Simulation summary

## AuBa₂N in R3m
HSE06 hybrid DFT results
calculated smallest direct gap: 1.486 eV

## ordered Sn₀.₅Ge₀.₅ in P6₃mc
PET-MAD-S 1.6 (machine-learned potential) results
volume: 29.1 Å³/atom

## chalcopyrite CuGaS₂, uniaxial [110] strain of -3%, laterally clamped
HISS+SOC results
lowest optical phonon at the zone centre (negative if imaginary): 83.96 cm⁻¹

## GeRhSc in P6̄2m
SevenNet-0 (machine-learned potential) results
volume: 16.8 Å³/atom

## PbTi₂ in Cmcm
MACE-MPA-0 (machine-learned potential) results
formation energy: -0.04 eV/atom

## InAlP2 in R3m
M11 results
calculated band gap: 6.79 eV
measured: Al0.5In0.5P (alloy, F-43m): smallest direct gap 2.61 eV (film, 6e+17 carriers per cm³, p-type cladding layer in laser structure, photoreflectance)

## Al₅As₄Bi₃In₂ in R3m, using the In₂Al₅As₄Sb₃ cell parameters
r2SCAN meta-GGA results
mean distance to the nearest neighbour: 2.535 Å
mean distance from the Bi site to its 4 nearest neighbours: 2.718 Å

## B₂PSb in R3m
M06-SX results
calculated smallest direct gap: 1.777 eV